Calculated properties

BSE on r²SCAN run on trigonal NdSiBO5 [P31, no. 144] finished: X-ray linear dichroism (XLD) at the boron K edge = 4.87 Mb